| formula | space group | system | method | remark | result | lab value |
|---|---|---|---|---|---|---|
| rhombohedral AgAl | R-3m | (0001)-plane biaxial strain: -1.2% | PBE | - | density of states within about 0.2 eV of the Fermi energy 0.308 states/eV per atom; ⟨vF⟩ 9.851 10⁵ m/s | - |
| hexagonal NbB₂ | - | - | PBEsol | - | density of states within about 0.2 eV of the Fermi energy 0.326 states/eV per atom; ⟨vF⟩ 8.357 10⁵ m/s; Hill shear modulus 217.5 GPa; VRH Young's modulus 526.5 GPa; second-order elastic constant C11 614.6 GPa; second-order elastic constant C12 130.6 GPa | Young's modulus 630 GPa |
| ZrMoN2 | P-3m1 | at 7.5 GPa | PBE+SOC | - | density of states within about 0.2 eV of the Fermi energy 0.304 states/eV per atom | - |
| Mn3Al | Fm-3m | - | MS2 | not the ground state | density of states within about 0.2 eV of the Fermi energy 0.537 states/eV per atom; ⟨vF⟩ 2.699 10⁵ m/s; spin polarization around the Fermi energy -99.99 %; largest on-site spin moment 1.784 μ_B | - |
| cubic BaRuO₃ | - | pressure: 4 GPa | r2SCAN | - | density of states within about 0.2 eV of the Fermi energy 0.248 states/eV per atom; spin polarization around the Fermi energy -54.43 %; largest on-site spin moment 1.258 μ_B | - |
| monoclinic PdPtGe | Pm | (010)-plane biaxial strain: +0.8% | PBE | - | density of states within about 0.2 eV of the Fermi energy 0.239 states/eV per atom; E_strained − E_unstrained 0.513 meV per atom; mean in-plane normal stress in the tension-positive convention 0.745 GPa | - |
| HfTaNb2C4 | Cmmm | at 1.5 GPa | PBE | - | density of states within about 0.2 eV of the Fermi energy 0.330 states/eV per atom | - |
| monoclinic IrPt₂PdSi₄ | Pm | - | LDA | - | density of states within about 0.2 eV of the Fermi energy 0.251 states/eV per atom | - |